Calculated properties

Within PBEsol, O6Pb2TiZr (Pmm2, No. 25) (-0.5% isotropic strain within the (001) plane) is found to have a longest distance from Pb to its first shell of neighbours of 2.888 Å and a strain normal to the (001) plane of 0.858 %.
Within PBEsol, Mg2Pb3S4Se (Imm2, No. 44) (+2% isotropic strain within the (001) plane) is found to have a longest distance from Pb to its first shell of neighbours of 3.147 Å and a strain normal to the (001) plane of -1.330 %.
Mo6PbS4Se4 (P-1, No. 2) (+1% isotropic strain within the (001) plane) was studied in PBE, where its longest distance from Pb to its first shell of neighbours equals 3.341 Å and its strain normal to the (001) plane equals -0.699 %.
Within PBEsol, Al2O6PbZr (Imm2, No. 44) (-3% isotropic strain within the (010) plane) is found to have a longest distance from Pb to its first shell of neighbours of 2.492 Å and a strain normal to the (010) plane of 3.391 %.
Pb3Si3Sn2 (Pm, No. 6) (P = 1.5 GPa) was studied in PBE, where its longest distance from Pb to its first shell of neighbours equals 3.124 Å and its change in volume equals -3.599 %.
BaO6PbSn2 (Amm2, No. 38) (+0.8% isotropic strain within the (001) plane) was studied in PBE, where its longest distance from Pb to its first shell of neighbours equals 2.420 Å and its strain normal to the (001) plane equals -0.506 %.
ClCsI2Pb (Pmmm, No. 47) (P = 4 GPa) was studied in PBE, where its longest distance from Pb to its first shell of neighbours equals 2.723 Å and its change in volume equals -16.53 %.
Within PBEsol, Pb2S2SeSn (Imm2, No. 44) (-2% axial strain in the [100] direction) is found to have a longest distance from Pb to its first shell of neighbours of 3.044 Å and a mean transverse strain of 0.654 %.
Within PBE, Pb3SnTi2O9 (Pmm2) (+2.4% biaxial strain in the (010) plane) is found to have a longest distance from Pb to its first shell of neighbours of 2.954 Å and a strain normal to the (010) plane of -1.741 %.
Within PBEsol, O3Pb2 (Cmcm, No. 63) (-2% axial strain in the [100] direction) is found to have a longest distance from Pb to its first shell of neighbours of 2.868 Å and a mean transverse strain of 0.481 %.
F2Pb (P212121, No. 19) was studied in PBEsol, where its longest distance from Pb to its first shell of neighbours equals 2.683 Å.
Ge9Pb (Imm2, No. 44) (-3% axial strain in the [100] direction) was studied in PBE, where its longest distance from Pb to its first shell of neighbours equals 2.735 Å and its mean transverse strain equals 0.713 %.